Calculated properties

Co substituting for Si at the Σ5 (310)[001] symmetric tilt grain boundary in fluorite NiSi2, substituting on the most compressed Si site, one solute atom per 0.92 nm²; r2SCAN (remark: not checked against measurements); segregation energy from substitutional solution in the NiSi2 bulk (negative when the solute is bound) 0.57 eV
substitution of Si by As at the coincidence interface formed by the Si-terminated (111) surface of NiSi2 and the Ta-terminated (0001) surface of WC-type TaN, one solute per 0.88 nm² of interface, lattice-matched at 7:12 surface cells with a 10.9° twist, mismatch strain of -1% and -1% taken up by TaN; RPBE (remark: not checked against measurements; an idealized interface, with no sites tried inside the TaN); solute binding energy at the most stable site relative to a substitutional site in bulk NiSi2, negative if bound -0.29 eV